First-principles data

| crystal | space group | theory | remark | result |
|---|---|---|---|---|
| NaY11C6 | P3m1 | r²SCAN | the magnetic order is undecided | largest atomic moment 0.09 μB; magnetisation 0.06 T; size of the spin polarisation at Fermi level 1 % |
| CuBe2AlTe4 | I-4 | HSE06 with spin-orbit coupling where it matters, at 300 K | - | density-of-states mass of the holes in HSE06 0.65 mₑ |
| Si35C37 | P-4m2 | r²SCAN | - | formation energy -0.25 eV per atom |
| SrNdAlGeO6 | R3 | r²SCAN | - | density 6.56 g/cm³; energy above competing phases 34 meV/atom |
| YGaC | Cmcm | r²SCAN | - | bulk modulus 109 GPa |
| KTaSe2 | P63/mmc | r²SCAN+rVV10 | - | density 7.04 g/cm³; cohesive energy 4.77 eV/atom |
| MoIrSi | Pnma | r²SCAN | - | density 12.35 g/cm³; energy above competing phases -35 meV/atom; cohesive energy 6.37 eV/atom; states at Fermi level 0.27 per eV per atom |
| Al4Nb3O14 | P-1 | r²SCAN | - | density 4.69 g/cm³; energy above competing phases 79 meV/atom; cohesive energy 6.46 eV/atom |